Simulation summary

(114) tetragonal HfCuGe surface (space group I4/mmm) by PBEsol → surface energy 2.02 J/m2
(0001) rhombohedral SnNb2Si(PO4)6 surface (space group R3) by r2SCAN (remark: may be polar) → surface energy 1.23 J/m2
(0001) trigonal ScSiI surface (space group P-3m1) by r²SCAN+rVV10 → surface energy 0.13 J/m2
(01-15) rhombohedral MgHgTe2 surface (space group R3m) by r²SCAN+rVV10 (remark: may be polar) → surface energy 0.44 J/m2